RPBE at r2SCAN's lattice predicts that W(In)-O(i) in cubic indium(III) oxide (charge state +3, C1 symmetry) has a length of the defect's O-O bond of 1.474 angstrom.